Simulation summary

Task: estimate the r2SCAN+rVV10 result for the (10-14) face of ilmenite-type TiCdO3.
Answer: surface energy 1.12 J/m2

Task: estimate the r2SCAN+rVV10 result for In3BiSe (P21/m).
Answer: shear modulus 16 GPa and Young's modulus 40 GPa